GW (G0W0@PBE) predicts that 3C-silicon carbide (-1.5% uniaxial strain along [110]) has a calculated band gap of 2.08 eV. In experiments on unstrained SiC (β (cubic, diamond-type), F-43m), the band gap is 2.2 eV.
SevenNet-0 (machine-learned potential) predicts that Mo6SnS8 (space group R-3, No. 148) (+0.8% biaxial strain in the (10-10) plane) has an energy relative to the unstrained structure of 0.752 meV/atom and a mean biaxial stress (tension positive) of 0.800 GPa.
DFT (PBE) predicts that ScIn3N4 (space group Pm-3m, No. 221) (-2.4% uniaxial strain along [111]) has an energy relative to the unstrained structure of 6.889 meV/atom and a uniaxial stress (+ tensile, − compressive) of -7.042 GPa.
revPBE gives Ag2MnSnS4 (space group I-42m, No. 121) (+2% biaxial strain in the (001) plane, other dimensions held) a total magnetic moment per atom of 0.62 μ_B/atom.